Calculations on trigonal Nb2TiSr3O9 [P-3m1, No. 164] with r2SCAN+U yield a cell volume per atom of 12.8 Å3/atom. Calculations on rhombohedral V2Zn2BaO8 [R-3, No. 148] with DFT (r2SCAN) yield a cell volume per atom of 12.8 Å3/atom. Calculations on monoclinic Al2GeBr8 [C2/m, No. 12] with r2SCAN+rVV10 yield a cell volume per atom of 31.8 Å3/atom. With DFT (r2SCAN), we obtain for rhombohedral Pt6Ba2BAs [R-3m, No. 166] a cell volume per atom of 19.6 Å3/atom.